(100)-oriented Ag₅F₄Br surface (I4/m), 7.8 Å slab / GGA-PBEsol (remark: doubtful: the cells may differ in a second way, such as a distortion that only some of them made, so their differences needn't come from the stated change) / calculated smallest direct gap 0.484 eV
Ta₃WMo₂ (P4/mmm) / EAM (force field) / lowest optical phonon at the zone centre (negative if imaginary) 79.91 cm⁻¹
(101̄0)-oriented MgAu₂Ga surface (P6₃/mmc), 7.6 Å slab / HSE (remark: doubtful: it includes the strain energy of another functional's geometry) / surface energy 1.23 J/m2
SrSnO₃ (R3̄c), substitutional lead on the tin site (PbSn), site fraction 1/8 / HSE / calculated widest gap near the Fermi level 3.032 eV / calculated gap between filled and empty levels 3.032 eV; vs experiment: undoped SrSnO3 (orthorhombic, Pnma): optical gap 3.88 eV (powder, UV-Vis reflectance)
Hf₂ZrTl₆Ga₃ (Fmmm) / r²SCAN / formation energy 0.05 eV/atom
Mg₂CdHgSe₄ (I4̄2m) / MACE-MPA-0 (machine-learned potential) / bulk modulus 41 GPa
Co₂ZrTi₂Ge₄ (C2/m) / r²SCAN / density 7.294 g/cm³ / mean distance to the nearest neighbour 2.417 Å / lattice constant a 10.04 Å / lattice constant b 3.878 Å / lattice constant c 7.464 Å / β of the conventional cell 111.1 °
Ca2Ag4SnGe3 (Amm2) / PET-OMat-S (machine-learned potential) / shear modulus (Hill average) 21.14 GPa / Young's modulus (Hill average) 56.62 GPa / highest zone-centre vibration of the computed cell 237.8 cm⁻¹ / energy of mixing from CaAg2Ge2 and CaAg2Sn2 in the I4/mmm structure 9.634 meV/atom / Poisson's ratio (Hill average) 0.339 / longitudinal speed of sound in a polycrystal 3.695 km/s
(010)-oriented CaAuIn₂ surface (Cmcm), 10.8 Å slab / GGA-PBEsol / work function 3.24 eV
SrS₃ (P4̄2₁m) / mBEEF / hole mass (harmonic mean over directions) 1.551 m_e
MgZn2F6 (P-31m), (10-10) surface, 8.8 Å film / HSE / mean distance to the nearest neighbour 1.966 Å / distance between the film's outermost nuclei 7.498 Å / shortest distance between two atoms 1.886 Å
(112̄0)-oriented YTlGeBr₆ surface (P312), 3.6 Å slab / mBEEF (remark: doubtful: the cell's symmetry or starting geometry may have kept it from a lower structure) / electron affinity 4.02 eV
Sr₄NbSb₃O₁₄ (Cm) / r²SCAN / density 5.550 g/cm³ / mean distance to the nearest neighbour 2.041 Å / lattice constant a 27.45 Å / lattice constant b 3.954 Å / lattice constant c 5.694 Å / β of the conventional cell 90.03 °
(010)-oriented Au₄Al surface (Cmmm), 14.6 Å slab / HSE / work function 5.03 eV
Y₅Sc₃As₈ (R3̄m), neutral yttrium on the scandium site (YSc), 32-atom supercell, referenced to the pure elements / mBEEF / formation energy -0.48 eV
TiN₃Cl₃ (P1̄), neutral chlorine monovacancy (VCl) (site 2 of 3), 28-atom supercell, referenced to the pure elements / r²SCAN+rVV10 / formation energy 2.36 eV
CrIr₆Pd (P4/mmm) / TASK / density of states within about 0.4 eV of the Fermi level 0.847 states/eV per atom / spin polarisation near the Fermi level 20.85 % / largest spin moment on one atom 2.899 μB
La₄YLuO₉ (Cm), neutral oxygen monovacancy (VO) (next to 2 La and 2 Lu), 30-atom supercell, referenced to the pure elements / SevenNet-l3i5 (machine-learned potential) / formation energy 6.70 eV
CuIn₂Te₄ (P4̄2m) / r²SCAN / calculated band gap 0.00 eV
LaY₂In₆ (P6/mmm), neutral interstitial yttrium (Yᵢ), 27-atom host supercell / r²SCAN / density of states within about 0.4 eV of the Fermi level 0.496 states/eV per atom
YAlSn₂ (P4/mmm), neutral interstitial hydrogen (Hᵢ), 32-atom supercell, referenced to the pure elements / GGA-PBEsol (remark: doubtful) / formation energy 0.67 eV
V3MnGa2C2 (P3m1) / r²SCAN / density of states within about 0.4 eV of the Fermi level 0.452 states/eV per atom / spin polarisation near the Fermi level -18.71 % / largest spin moment on one atom 2.705 μB
In₅P₃Sb₂ (C2), neutral indium monovacancy (VIn) (site 2 of 3), 30-atom supercell, referenced to the pure elements / DFT-LDA (remark: doubtful: it includes the strain energy of another functional's geometry) / formation energy 3.35 eV
(001)-oriented TaPt₈ surface (I4/mmm), 5.9 Å slab / HSE / calculated band gap 0.00 eV